Computed values

r²SCAN gives a Si dopant on a Mg site in spinel Mg$_2$VO$_4$ (1 of 8 replaced) a substitution energy of 1.02 eV. HSE06 predicts that a S dopant on a Te site (site 2 of 2) in La$_4$GeTe$_3$ (space group #65) (1 of 12 replaced) has a substitution energy of -0.86 eV. rVV10 gives a Ga dopant on a Sn site (site 2 of 2) in NbMoSn$_2$S$_8$ (niobium molybdenum tin sulfide) (space group #25) (1 of 4 replaced) a substitution energy of 0.41 eV. PBEsol predicts that a Ti dopant on a Ta site in HfTaC$_2$ (hafnium tantalum carbide) (space group #166) (1 of 7 replaced) has a substitution energy of -0.41 eV. r²SCAN+rVV10 predicts that a Pb dopant on a Bi site (site 2 of 2) in Ag$_2$Bi$_2$O$_2$SSe (space group #99) (1 of 8 replaced) (remark: doubtful: it includes the strain energy of another functional's geometry) has a substitution energy of 0.31 eV. r²SCAN+D4 gives an As dopant on a Te site in Cd$_2$HgSe$_2$Te (space group #44) (1 of 5 replaced) a substitution energy of 1.36 eV. HSE06 predicts that an O dopant on a N site (site 1 of 2) in Zr$_4$N$_3$ (zirconium nitride) (space group #2) (1 of 12 replaced) has a substitution energy of -1.33 eV. r²SCAN+SOC predicts that a K dopant on a Sr site in SrRuCoAs$_2$ (strontium ruthenium cobalt arsenide) (space group #119) (1 of 5 replaced) has a substitution energy of 1.11 eV. r²SCAN+rVV10 gives Cr substituting for Ir in Sc2Ir2O7 (space group Fd-3m) (1 in 8) (remark: doubtful: it includes the strain energy of another functional's geometry) a substitution energy of -4.38 eV. r²SCAN predicts that W substituting for Ti in anti-CdI2-type Ti2O (space group P-3m1) (1 in 18) has a substitution energy of 2.62 eV. HSE06 gives a Sc dopant on a Zr site in Zr$_2$Pd$_9$Ge (zirconium palladium germanide) (space group #123) (1 of 4 replaced) a substitution energy of -0.46 eV. PBEsol+D3(BJ) predicts that a Cs dopant on a Ba site (8-fold site) in tribarium silicate (space group #140) (1 of 12 replaced) (remark: doubtful: it includes the strain energy of another functional's geometry) has a substitution energy of 3.98 eV. PBEsol predicts that Fe substituting for Pd (site 2 of 2) in PtPd3Te8 (space group P-3m1) (1 in 9) has a substitution energy of 0.76 eV. r²SCAN+D3(BJ)-ATM predicts that a Br dopant on a Cl site in KO$_2$Cl (space group #63) (1 of 8 replaced) has a substitution energy of 0.15 eV. PBEsol gives a Ge dopant on an In site (site 1 of 2) in ordered In$_{0.25}$Ga$_{0.375}$Al$_{0.375}$P (space group #6) (1 of 4 replaced) a substitution energy of 0.96 eV. r²SCAN predicts that a Mn dopant on a Fe site in Ru$_4$FeAl$_3$ intermetallic (space group #123) (1 of 4 replaced) (remark: doubtful: it includes the strain energy of another functional's geometry) has a substitution energy of -0.52 eV. r²SCAN+SOC predicts that a K dopant on a La site in SrLaCu$_2$Sb$_2$ (strontium lanthanum copper antimonide) (space group #164) (1 of 4 replaced) has a substitution energy of 1.92 eV. r²SCAN predicts that a Pb dopant on an Al site in Ga$_2$AlPAs$_2$ (space group #5) (1 of 6 replaced) has a substitution energy of 2.46 eV. OFR2 predicts that Ca substituting for Sn in L12 Pt3Sn (space group Pm-3m) (1 in 8) (remark: doubtful: it includes the strain energy of another functional's geometry) has a substitution energy of -0.97 eV. PET-OMAD-S (machine-learned potential) predicts that a Lu dopant on an Y site in YSc$_2$Pd$_4$Zn intermetallic (space group #166) (1 of 4 replaced) has a substitution energy of -0.15 eV. PBEsol predicts that a Ge dopant on an As site in LiSeAsS (space group #8) (1 of 8 replaced) (remark: doubtful: the cell's symmetry or starting geometry may have kept it from a lower structure) has a substitution energy of -0.07 eV. HSE06 predicts that a P dopant on a C site (site 1 of 2) in Nb$_2$VCN$_2$ (space group #6) (1 of 4 replaced) has a substitution energy of 0.37 eV. PET-OMat-S (machine-learned potential) predicts that a Bi dopant on a Te site (site 4 of 8) in ordered Mg$_{0.375}$Cd$_{0.625}$Te (space group #6) (1 of 16 replaced) has a substitution energy of 1.98 eV. r²SCAN+rVV10 predicts that an In dopant on a Mg site in MgY$_3$Zn$_4$ intermetallic (space group #166) (1 of 4 replaced) (remark: doubtful: it includes the strain energy of another functional's geometry) has a substitution energy of -0.20 eV.